r²SCAN+rVV10 predicts that the AbbA CbA structure of the antiparallel (AP) bilayer with MgBr2 above GaSe (stacking order: bottom → top, anions: uppercase, in-plane lattices: strained to match) (remark: not checked against measurements) has a relative stacking energy (AbbA BaC set to zero) of 0.42 meV per unit cell, a perpendicular distance between facing atomic planes of neighbouring layers of 3.323 Å, an electrostatic potential difference (vacuum above minus vacuum below) of 114.4 mV, an interlayer shear mode frequency in the rigid-layer approximation of 13.6 cm-1, a rigid-layer breathing mode frequency of 27.0 cm-1 and an interlayer electron transfer (bottom to top) of -2.79 ×10¹² cm⁻².